First-principles data

| formula | symmetry | system | theory | remark | result |
|---|---|---|---|---|---|
| beta-Si3N4 | P63/m | Sb on N's site, on the N site with 3 Si neighbours at a mean 1.74 Å, net spin 1 μB at charge -1 and 0 μB at charge -2, in a metastable form at charge -2 | r²SCAN | it has rearranged away from the named sites; one charge is never the lowest (negative U) | ΔQ (-1/-2) 1.98 amu^½ Å; ΔR_max between charge states -1 and -2 0.18 Å |
| the gas-phase dissociative electron attachment e⁻ + PH(NH2) → PH⁻ + NH2 | - | - | B2GP-PLYP-D3(BJ)//ωB97X-D3(BJ) | not checked against measurements; a structure keeps a stray imaginary mode | thermodynamic threshold energy at 0 K 2.34 eV |